DFT results

1. Tl3VSe4 [I-43m]: r²SCAN+rVV10 shifted to the HSE06 gap direct optical absorption coefficient α at λ = 589 nm 0.00 per μm, photovoltaic efficiency limit of a 0.5 μm film from direct optical transitions 16.3 %
2. rock-salt PbSe [Fm-3m]: r²SCAN+rVV10 shifted to the HSE06 gap direct optical absorption coefficient α at λ = 589 nm 22 per μm, photovoltaic efficiency limit of a 0.5 μm film from direct optical transitions 20.9 %
3. rock-salt neodymium(III) nitride: r²SCAN shifted to the HSE06 gap direct optical absorption coefficient α at λ = 589 nm 24 per μm, photovoltaic efficiency limit of a 0.5 μm film from direct optical transitions 17.2 %
4. caesium silver bismuth bromide [Fm-3m, no. 225]: r²SCAN shifted to the HSE06 gap + SOC direct optical absorption coefficient α at λ = 589 nm 0.00 per μm, photovoltaic efficiency limit of a 0.5 μm film from direct optical transitions 9.6 %
5. LaPdF6 [Fm-3m, no. 225]: r²SCAN shifted to the HSE06 gap direct optical absorption coefficient α at λ = 589 nm 0.00 per μm, photovoltaic efficiency limit of a 0.5 μm film from direct optical transitions 10.5 %
6. Rb2CuRhCl6 [Fm-3m, no. 225]: r²SCAN shifted to the HSE06 gap direct optical absorption coefficient α at λ = 589 nm 0.00 per μm, photovoltaic efficiency limit of a 0.5 μm film from direct optical transitions 9.2 %
7. LiScNiSn [F-43m, no. 216]: r²SCAN shifted to the HSE06 gap direct optical absorption coefficient α at λ = 589 nm 41 per μm, photovoltaic efficiency limit of a 0.5 μm film from direct optical transitions 13.1 %
8. NaCaFeAmO6 [F-43m, no. 216]: r²SCAN+U shifted to the HSE06 gap direct optical absorption coefficient α at λ = 589 nm 9.8 per μm, photovoltaic efficiency limit of a 0.5 μm film from direct optical transitions 20.7 %
9. NbFeAs [F-43m, no. 216]: r²SCAN shifted to the HSE06 gap direct optical absorption coefficient α at λ = 589 nm 0.00 per μm, photovoltaic efficiency limit of a 0.5 μm film from direct optical transitions 8.2 %
10. Ba2PrRuO6 [Fm-3m]: r²SCAN shifted to the HSE06 gap direct optical absorption coefficient α at λ = 589 nm 0.00 per μm, photovoltaic efficiency limit of a 0.5 μm film from direct optical transitions 5.0 %
11. Rb4AgCd3F12 [Im-3m, no. 229]: r²SCAN shifted to the HSE06 gap direct optical absorption coefficient α at λ = 589 nm 0.71 per μm, photovoltaic efficiency limit of a 0.5 μm film from direct optical transitions 13.8 %
12. ZnMo2O4 [Fd-3m, no. 227]: r²SCAN+U shifted to the HSE06 gap direct optical absorption coefficient α at λ = 589 nm 0.00 per μm, photovoltaic efficiency limit of a 0.5 μm film from direct optical transitions 3.3 %
13. Fr2AgAlI6 [Fm-3m, no. 225]: r²SCAN shifted to the HSE06 gap + SOC direct optical absorption coefficient α at λ = 589 nm 4.0 per μm, photovoltaic efficiency limit of a 0.5 μm film from direct optical transitions 12.8 %
14. Si3As4 [P-43m]: r²SCAN shifted to the HSE06 gap direct optical absorption coefficient α at λ = 589 nm 12 per μm, photovoltaic efficiency limit of a 0.5 μm film from direct optical transitions 22.5 %
15. RbUS3 [Pm-3m, no. 221]: r²SCAN+rVV10 shifted to the HSE06 gap direct optical absorption coefficient α at λ = 589 nm 28 per μm, photovoltaic efficiency limit of a 0.5 μm film from direct optical transitions 30.7 %
16. PtIn6Ge2O9 [Fm-3m, no. 225]: r²SCAN shifted to the HSE06 gap direct optical absorption coefficient α at λ = 589 nm 0.00 per μm, photovoltaic efficiency limit of a 0.5 μm film from direct optical transitions 9.2 %
17. Ra2CdPoO6 [Fm-3m, no. 225]: r²SCAN shifted to the HSE06 gap + SOC direct optical absorption coefficient α at λ = 589 nm 7.3 per μm, photovoltaic efficiency limit of a 0.5 μm film from direct optical transitions 20.8 %
18. diamond cubic elemental silicon [Fd-3m, no. 227]: r²SCAN shifted to the HSE06 gap direct optical absorption coefficient α at λ = 589 nm 0.00 per μm, photovoltaic efficiency limit of a 0.5 μm film from direct optical transitions 0.5 %
19. Sr2GaRuO6 [Fm-3m]: r²SCAN shifted to the HSE06 gap direct optical absorption coefficient α at λ = 589 nm 0.00 per μm, photovoltaic efficiency limit of a 0.5 μm film from direct optical transitions 6.4 %
20. Cd3BeSe4 [P-43m, no. 215]: r²SCAN+rVV10 shifted to the HSE06 gap direct optical absorption coefficient α at λ = 589 nm 0.00 per μm, photovoltaic efficiency limit of a 0.5 μm film from direct optical transitions 19.3 %
21. ordered TlBr0.5Cl0.5 [Fm-3m, no. 225]: r²SCAN shifted to the HSE06 gap + SOC direct optical absorption coefficient α at λ = 589 nm 0.00 per μm, photovoltaic efficiency limit of a 0.5 μm film from direct optical transitions 11.2 %
22. ordered Mg0.75Hg0.25Te [P-43m, no. 215]: r²SCAN+rVV10 shifted to the HSE06 gap direct optical absorption coefficient α at λ = 589 nm 2.2 per μm, photovoltaic efficiency limit of a 0.5 μm film from direct optical transitions 21.7 %
23. WP2O7 [Pa-3, no. 205]: r²SCAN+U shifted to the HSE06 gap direct optical absorption coefficient α at λ = 589 nm 0.70 per μm, photovoltaic efficiency limit of a 0.5 μm film from direct optical transitions 11.8 %
24. Cs4PbGe3Cl12 [Im-3m, no. 229]: r²SCAN+rVV10 shifted to the HSE06 gap direct optical absorption coefficient α at λ = 589 nm 5.5 per μm, photovoltaic efficiency limit of a 0.5 μm film from direct optical transitions 29.2 %
25. Sr3SbBr3 [Pm-3m]: r²SCAN+rVV10 shifted to the HSE06 gap direct optical absorption coefficient α at λ = 589 nm 0.00 per μm, photovoltaic efficiency limit of a 0.5 μm film from direct optical transitions 17.4 %
26. pyrite-type SnN2: r²SCAN shifted to the HSE06 gap direct optical absorption coefficient α at λ = 589 nm 0.00 per μm, photovoltaic efficiency limit of a 0.5 μm film from direct optical transitions 8.7 %
27. half-Heusler titanium cobalt antimonide [F-43m, no. 216]: r²SCAN shifted to the HSE06 gap direct optical absorption coefficient α at λ = 589 nm 0.00 per μm, photovoltaic efficiency limit of a 0.5 μm film from direct optical transitions 7.4 %
28. HgCo2S4 [Fd-3m, no. 227]: r²SCAN shifted to the HSE06 gap direct optical absorption coefficient α at λ = 589 nm 3.6 per μm, photovoltaic efficiency limit of a 0.5 μm film from direct optical transitions 14.3 %
29. Ca2AuP [Fm-3m, no. 225]: r²SCAN shifted to the HSE06 gap + SOC direct optical absorption coefficient α at λ = 589 nm 61 per μm, photovoltaic efficiency limit of a 0.5 μm film from direct optical transitions 1.3 %
30. cubic perovskite LaCuO3: r²SCAN shifted to the HSE06 gap direct optical absorption coefficient α at λ = 589 nm 0.00 per μm, photovoltaic efficiency limit of a 0.5 μm film from direct optical transitions 10.6 %
31. cobalt phosphosulphide [P213, no. 198]: r²SCAN shifted to the HSE06 gap direct optical absorption coefficient α at λ = 589 nm 0.00 per μm, photovoltaic efficiency limit of a 0.5 μm film from direct optical transitions 10.7 %
32. SrEuNiWO6 [F-43m, no. 216]: r²SCAN+U shifted to the HSE06 gap direct optical absorption coefficient α at λ = 589 nm 25 per μm, photovoltaic efficiency limit of a 0.5 μm film from direct optical transitions 20.8 %